Va_Zn^0 in YSc2Zn (space group P4mm) (32-site supercell, all Δμ = 0 relative to the elemental phases) was studied in PET-OMAD-S (machine-learned potential), where its defect formation energy equals 1.34 eV.